Computed values

DFT (r2SCAN) predicts that RhIrZnIn (space group F-43m) has a L* (CIELAB colour) of 77, a CIE a* of -2, a b* of 2 and a metric chroma C*_ab of 3.